Calculated properties

In3Ga2Te5 in C2/m, Sb substituting for In (site 1 of 2), 11.1% Sb | LDA | DOS within ~0.4 eV of E_F 0.409 states/eV per atom
intermetallic YAu8Al2 in #12, zirconium on the yttrium site, 1-in-4 replacement | BLYP | DOS within ~0.4 eV of E_F 0.301 states/eV per atom